Q: What does r²SCAN+rVV10 with HSE06 band edges give for Pm-3m KTaO3(100) on F-43m ZnSe(100), fit 2?
A: The hole barrier from KTaO₃ into ZnSe is -1.03 eV and the electron barrier from ZnSe into KTaO₃ is 0.0549 eV.

Task: estimate the r²SCAN+rVV10 with HSE06 band edges result for a tetragonal HfO₂ (101)/orthorhombic LaOS (110) stack.
Answer: hole barrier from HfO₂ into LaOS -3.83 eV and electron barrier from LaOS into HfO₂ -0.0384 eV